| Crystal | Space group | Case | Theory | Remark | Result | measured |
|---|---|---|---|---|---|---|
| aluminum vanadium oxide (Al3VO6) | Cm | - | PBEsol | - | net magnetic moment 0.20 μB/atom | - |
| In4N3P | P3m1 | Sn on the In site (site 2 of 4), substituted fraction x = 1/16 | r2SCAN+SOC | doubtful: it includes the strain energy of another functional's geometry | substitution energy 0.84 eV | - |
| chalcopyrite AgGaS2 | I-42d | - | DD-PBE0 | - | calculated widest gap near the Fermi level 2.235 eV; calculated gap between filled and empty levels 2.235 eV | band gap 2.7 eV (300 K, thermal gap) |
| titanium vanadium oxide (Ti3VO8) | Immm | - | PBEsol | - | volume 10.2 Å³/atom | - |
| CuSiAsS | R3m | (11-20)-oriented surface, film thickness 3.8 Å | r2SCAN | - | surface energy 0.52 J/m2 | - |
| discandium trisulfide (Sc2S3) | Fddd | Nb on the Sc site (site 1 of 2), substituted fraction x = 1/16 | r2SCAN | - | net spin moment of the cell 2 μB; largest spin moment on one atom 1.070 μB | - |
| scandium dioxide (ScO2) | C2/m | As on the O site (next to 4 Sc), substituted fraction x = 1/16 | TASK | - | net spin moment of the cell 1 μB; largest spin moment on one atom 0.379 μB | - |
| copper tin telluride (Cu2SnTe3) | Cm | Se on the Te site (next to 3 Cu and 1 Sn), substituted fraction x = 1/15 | r2SCAN | - | density of states within about 0.4 eV of the Fermi level 0.172 states/eV per atom | - |
| Ti2Mo intermetallic | I4/mmm | (0 0 1)-oriented surface, film thickness 14.1 Å | r2SCAN | - | work function 3.41 eV | - |
| hafnium titanium silicide (Hf2TiSi2) | C2/m | - | r2SCAN | - | density of states within about 0.4 eV of the Fermi level 0.586 states/eV per atom | - |
| Zr3Co2Cu3 | P-62m | - | MACE-MPA-0 (machine-learned potential) | without LO-TO splitting | highest zone-center phonon frequency 201 cm-1 | - |
| Y2Ta2C3 | C2/m | (001) surface, 10.9 Å film | r2SCAN | - | surface energy 1.90 J/m2 | - |
| AuSnBi intermetallic | F-43m | neutral Bi antisite on the Sn site, 24-atom host supercell | r2SCAN | - | density of states within about 0.4 eV of the Fermi level 0.353 states/eV per atom | - |
| K3H2F | Immm | (1 0 0)-oriented surface, film thickness 7.7 Å | HISS | - | electron affinity 0.61 eV | - |
| calcium magnesium fluoride (CaMgF4) | C2/c | (0 0 1)-oriented surface, film thickness 7.8 Å | r2SCAN+D4 | - | electron affinity 0.94 eV | - |
| inverse spinel copper(II) gallate | Imma | Si on the Ga site (4-fold site), substituted fraction x = 1/8 | r2SCAN+D4 | - | net spin moment of the cell 3 μB; largest spin moment on one atom 0.605 μB | - |